Simulation summary

formula & symmetry & method & E$_{f}$ [eV per atom] \\
\hline
CoPtSe$_{4}$ & No. 10 & r2SCAN+rVV10 & -0.4 \\